Computed values

formula; symmetry; case; method; Bader charge on Ni for defect charge state q = +2 [e]; Bader charge on Ni for defect charge state q = +1 [e]; Bader charge on Ni for defect charge state q = 0 [e]
rhombohedral Bi2Te3; R-3m; interstitial Ni; r2SCAN+rVV10; 0.30; 0.17; 0.00